Simulation summary

[HSE06] C18H38N4O7 (C2): calculated band gap = 6.36 eV